Simulation summary

InBP2 (space group R3m), (11-20) surface, 7.3 Å film by r2SCAN+rVV10 → electron affinity χ 4.4 eV
wurtzite zinc telluride(10-10) (space group P63mc, hexagonal), 11.1 Å film by DFT (PBEsol) → surface energy per unit area 0.3 J m⁻² [expt.: ZnTe (F-43m): surface energy 0.56 J/m² ((110) face, fracture energy, fracture experiments)]